Computed values

the reaction Ta((CH3)3CN)(N(CH3)2)3(NH2)* → Ta((CH3)3CN)(N(CH3)2)2(NH2)* + N(CH3)2* on N-terminated ε-TaN(10-11) was studied in rev-vdW-DF2, where its Ta–N distance in the transition state, breaking bond equals 2.90 angstrom, its magnitude of the imaginary vibrational wavenumber at the saddle point, slab kept rigid equals 104 1/cm, its net atomic Bader charges summed over the adsorbate in the transition state equals -0.90 e and its zero-point energy contribution to the forward activation barrier equals 0.02 eV.